Simulation summary

DFT-PBEsol gives indium-site mercury (site 3 of 4) in In₄Sn₃O₁₂ (indium tin oxide) (space group #1) (on 1 of 8 sublattice sites) a net spin moment of the cell of 1 μB and a largest spin moment on one atom of 0.228 μB.
DFT-r2SCAN gives selenium-site phosphorus (site 1 of 2) in YCu₂BiO₂Se₂ (space group #99) (on 1 of 8 sublattice sites) (remark: doubtful) a net spin moment of the cell of 0.333 μB and a largest spin moment on one atom of 0.062 μB.
PBEsol+U gives magnesium-site palladium (site 1 of 2) in β-magnesium molybdate (on 1 of 4 sublattice sites) a net spin moment of the cell of 2 μB and a largest spin moment on one atom of 1.251 μB.
HISS gives nickel-site zinc in LaNiO₃ (lanthanum nickel oxide) (space group #74) (on 1 of 8 sublattice sites) a net spin moment of the cell of 6 μB and a largest spin moment on one atom of 1.599 μB.